crystal; symmetry; system; theory; remark; calculated band gap [eV]
Co3 Fe7; P3m1; -; DFT (PBEsol); doubtful: it relaxed to a cell whose proportions differ from the given one's by over 8%; 0.00
UTi2; Fd-3m; -; HSE06 hybrid DFT; -; 0.00
Hg1 S4 Sn1 Zn2; I-42m; ε_biax = -3% in the (001) plane, all other strains zero; TASK; -; 1.81
Cu3 La2 Pt1 Y2; Pmm2; Pmm2-ordered, unlike-pair fraction 50%; r2SCAN meta-GGA; -; 0.00
ordered Sn0.25Ge0.125Si0.625; P1; -; HSE06 hybrid DFT; -; 0.65
Ga6 N1 P5; P3m1; +0.5% (0001) biaxial strain; HSE06 hybrid DFT; -; 0.45
Cs2 Hg1 K2 Sb2; R-3m; -; DFT (PBEsol); -; 0.78
In1 K1 P2 S7; C2; under 0.5 GPa pressure; evGW@r²SCAN; -; 4.11